DFT results

transition-state theory on r²SCAN+rVV10 gives the etch step (*Si)SiH2F + H2O(g) → *SiH + SiH2F(OH)(g) (H2O breaking the last Si-Si back bond) on hydrogen-terminated silicon (111) with one Si-H bond per top-layer atom (1.15 nm² surface cell) (remark: this method missed its lab check on barriers) a log₁₀ of the barrier-crossing rate (s⁻¹ per free site) from the gas phase at 25 °C and 1 Torr of -13.5, a log₁₀ of the barrier-crossing rate (s⁻¹ per free site) from the gas phase at 250 °C and 1 Torr of -6.8, a log₁₀ of the barrier-crossing rate (s⁻¹ per free site) from the gas phase at 600 °C and 1 Torr of -3.2, a log₁₀[k(25 °C)/s⁻¹] for reaction from the adsorbed complex of -7.5 and a log₁₀[k(250 °C)/s⁻¹] for reaction from the adsorbed complex of 0.3. transition-state theory on ωB97M-V//r²SCAN+rVV10 with a CCSD(T) cluster correction gives the reaction SiH3Cl(g) → SiH3* + Cl* (dissociative adsorption; SiH3 goes to the Ge atom and Cl to the Si atom) at the two atoms of one dimer (bare Si and bare Ge) on hydrogen-passivated (2×1) reconstruction of the silicon (001) surface, outside the reaction site (2.36 nm² surface cell) (remark: r2SCAN+rVV10 missed its lab check on barriers) a log10 r (r in s⁻¹ per free site), from the gas phase at 1 Torr and 400 °C of 2.4, a log10 r (r in s⁻¹ per free site), from the gas phase at 1 Torr and 600 °C of 2.4, a log10 r (r in s⁻¹ per free site), from the gas phase at 1 Torr and 800 °C of 2.3, a log10 r (r in s⁻¹ per free site), from the gas phase at 1 Torr and 1000 °C of 2.4, a lg(k/s⁻¹), adsorbed state → TS, at 400 °C of 9.7 and a lg(k/s⁻¹), adsorbed state → TS, at 600 °C of 10.2. transition-state theory on RPBE//r²SCAN+rVV10 predicts that the etch step (*O)3Si(OH) + HF(g) → (*O)2SiF(OH) + *OH (HF breaking the Si-O back bond, with a neighbouring group of the surface as the proton's relay) on amorphous SiO2 with 1.4 free OH per nm² (at the Si that starts bonded to O at 1.62, O at 1.63, O at 1.65 and O at 1.66 Å, whose 1.63 Å bond breaks, 1.45 nm² cell) (remark: r2SCAN+rVV10 missed its lab check on barriers; one patch of a glass that a learned potential made; one site of one small amorphous model; other bonds change too; the surface is metastable, as it has a lower form) has a log₁₀ of the barrier-crossing rate (s⁻¹ per free site) from the gas phase at 25 °C and 1 Torr of -24.5, a log₁₀ of the barrier-crossing rate (s⁻¹ per free site) from the gas phase at 250 °C and 1 Torr of -13.0 and a log₁₀ of the barrier-crossing rate (s⁻¹ per free site) from the gas phase at 600 °C and 1 Torr of -7.0. transition-state theory on HSE06-D3(BJ)//r²SCAN+rVV10 predicts that the etch step (*N)2(*NH)Si(OCH3) + HF(g) → (*N)2(*NH)SiF + CH3OH(g) (HF replacing OCH3) on NH₂/NH-terminated β-Si₃N₄(0001) (6.0 NH₂/nm², 6.0 NH/nm²) (1.50 nm² surface cell) (remark: r2SCAN+rVV10 missed its lab check on barriers) has a log₁₀ of the barrier-crossing rate (s⁻¹ per free site) from the gas phase at 25 °C and 1 Torr of -21.4, a log₁₀ of the barrier-crossing rate (s⁻¹ per free site) from the gas phase at 250 °C and 1 Torr of -11.2, a log₁₀ of the barrier-crossing rate (s⁻¹ per free site) from the gas phase at 600 °C and 1 Torr of -5.7, a log₁₀[k(25 °C)/s⁻¹] for reaction from the adsorbed complex of -21.3, a log₁₀[k(250 °C)/s⁻¹] for reaction from the adsorbed complex of -6.8 and a log₁₀[k(600 °C)/s⁻¹] for reaction from the adsorbed complex of 0.9.